DFT results

Crystal	Space group	Method	Result	experimental value
PrMn2O5	Pbam	hybrid DFT (HSE06)	density ρ 5.88 g cm⁻³; E_compound − E_competing phases -87 meV/atom	density = 5.9 g/cm³ (X-ray)
rocksalt CZr (100) surface	-	the study of adsorption in HSE06 (starting from r²SCAN's structures)	energy of hydrogen adsorption with the Heyd–Scuseria–Ernzerhof (HSE06) functional -0.75 eV; energy of chlorine adsorption with the Heyd–Scuseria–Ernzerhof (HSE06) functional -0.39 eV; ΔΔE_ads(H − Cl) from HSE06 hybrid DFT -0.36 eV	-
GaGe3Rh4 (10-11) surface	R3	learned potential, on a structure that it relaxed and DFT didn't	O adsorption energy from a machine-learned potential (geometry optimized with that potential, not DFT) 0.87 eV	-
AlNbO3	R-3	r²SCAN+rVV10	density ρ 5.52 g cm⁻³; E_compound − E_competing phases 125 meV/atom; cohesive energy (E_coh) 6.66 eV per atom	-